DFT results

| Crystal | Symmetry | Case | Functional | Remark | Isotropic ²⁹Si hyperfine coupling a [MHz] | Axial ²⁹Si hyperfine coupling b (A∥ = a + 2b) [MHz] |
|---|---|---|---|---|---|---|
| 3C-SiC | F-43m | Ru on Si's site, 3C polytype, charge +1, spin 1/2, about D2d symmetry, nucleus: Si with 4 C at 1.88 to 1.89 Å, 5.35 Å from the atom with the most spin, mean of 4 alike | PBEsol on HSE06 geometries | the isotropic part lacks core polarization | -0.96 | -0.39 |
| α-quartz silica | P3₂21 | Re on the Si site, charge +1, spin 1, about C2 symmetry, nucleus: Si with 4 O at 1.59 to 1.66 Å, 3.24 Å from the atom with the most spin, mean of 2 alike | PBEsol on HSE06 geometries | the isotropic part lacks core polarization | -10.0 | -1.07 |
| β-silicon nitride | - | Cd on the Si site, charge 0, spin 1, about Cs symmetry, nucleus: Si with 4 N at 1.71 to 1.73 Å, 1.73 Å from the atom with the most spin, mean of 3 alike | PBEsol on HSE06 geometries | the isotropic part lacks core polarization | 8.39 | 0.14 |
| diamond cubic silicon | Fd3̄m | complex formed by substitutional Au and substitutional Ga, charge -1, spin 1/2, about Cs symmetry, nucleus: Si with 4 Si at 2.32 to 2.36 Å, 4.69 Å from the atom with the most spin, mean of 2 alike | DD-PBE0 on HSE06 geometries | the isotropic part lacks core polarization | -13.2 | -2.47 |
| HfSiO4 | I41/amd | Si on Hf's site next to Si on Hf's site, charge -1, spin 1/2, about C1 symmetry, nucleus: Si with 4 O at 1.67 to 2.07 Å, part of the defect and with the most spin | r2SCAN on HSE06 geometries | this charge is never the stable one; the isotropic part lacks core polarization | -1641 | -56.3 |
| sinoite (disilicon dinitride oxide) | - | complex formed by P on the Si site and P on the Si site, charge +1, spin 1/2, about C1 symmetry, nucleus: Si with 1 O at 1.61 Å and 3 N at 1.71 to 1.75 Å, 3.01 Å from the atom with the most spin | HSE06 | this charge is never the stable one; the isotropic part lacks core polarization | -16.5 | -1.65 |
| zircon (ZrSiO₄) | - | La on the Zr site, charge 0, spin 1/2, about C1 symmetry, nucleus: Si with 4 O at 1.59 to 1.65 Å, 1.65 Å from the atom with the most spin | DD-PBE0 on HSE06 geometries | the defect's images may have set the spin's place; the isotropic part lacks core polarization | 25.0 | -0.94 |